Within HSE06, a Si vacancy with added 3 H near the interface of SiO2 on 4H-SiC(11-20) (2.3 Å on the 4H-SiC side of interface 1) (remark: one site in one model; this method missed its lab check) is found to have an isotropic C-13 hyperfine coupling of the atom with the most spin (charge state 0) of 84.5 MHz.